Calculated properties

Q: What does DFT-r2SCAN give for C on the Sn site (site 4 of 6) in orthorhombic ordered Si0.5Sn0.5 (Pmm2, #25) (16.7% C substitution)?
A: The cell length a is 3.979 Å, the b lattice parameter is 4.108 Å, the cell length c is 17.53 Å, the average distance from the impurity site to the 4 nearest atoms is 2.316 Å and the change in average atomic volume is -11.66 %.